FeCo$_{2}$Pd$_{3}$ [No. 8] by PBEsol+DMFT => calculated bandgap 0.0 eV